Simulation summary

With r2SCAN+D4, we obtain for Rb₂Te [Fm3̄m] (on the lattice of Rb2Se) (remark: doubtful) a hole eff. mass (directional harmonic avg.) of 1.884 mₑ.
With GW (G0W0 from PBE), we obtain for tetragonal PtS (at 12 GPa) a calculated Eg (direct) of 0.853 eV. Experiment gives PtS (P42/mmc) at ambient pressure an optical gap of 0.8 eV (300 K, direct).
Calculations on Ti2CuAg [P4/mmm] with DFT-PBEsol yield a ΔEf of -0.01 eV/atom.
Calculations on AgSb [P6̄m2] with DFT-PBEsol yield a crystallographic density Dx of 8.632 g/cm³, a mean nearest-neighbor separation of 2.981 Å, a lattice parameter a of 3.355 Å, a unit cell dimension c of 4.531 Å and a mean bond length between the Sb site and its 12 nearest neighbours of 3.168 Å.